DFT results

crystal & space group & system & functional & result \\
\hline
Na2CrO4·4H2O & P21/c, #14 & (011) facet, top layer H, then a half layer of O, a half layer of O, H, NaH2 and OH2 & r2SCAN & H surface-atom displacement along the outward normal, referenced to the slab center -0.09 Å \\
cobaltous fluoride & Fm-3m, #225 & (110) facet, top layer CoF2, then CoF2 & r2SCAN+U & F surface-atom displacement along the outward normal, referenced to the slab center 0.03 Å; Co surface-atom displacement along the outward normal, referenced to the slab center -0.17 Å \\
YbCd & Pm-3m & (111) surface, ending in half a plane of Cd over Yb & r2SCAN & Cd surface-atom displacement along the outward normal, referenced to the slab center -0.31 Å \\
YPdZn2 & Cmcm, #63 & (001) facet, top layer Zn, then YPd & r2SCAN & Zn surface-atom displacement along the outward normal, referenced to the slab center -0.08 Å \\
CaCu4P2 & P42/mnm, #136 & (100) facet, top layer P, then Cu & r2SCAN & P surface-atom displacement along the outward normal, referenced to the slab center -0.07 Å \\
Ti8CN4 & R-3m, #166 & (0001) facet, top layer a half layer of C, then 4 Ti & r2SCAN & C surface-atom displacement along the outward normal, referenced to the slab center -0.11 Å \\
barium bromosilicate & C2/c, #15 & (110) facet, top layer a half layer of Br, then Br and Ba & r2SCAN+rVV10 & Br surface-atom displacement along the outward normal, referenced to the slab center -0.04 Å \\
Dy2Pd2In & P4/mbm, #127 & (110) facet, top layer a half layer of In, then Dy & r2SCAN & In surface-atom displacement along the outward normal, referenced to the slab center -0.15 Å \\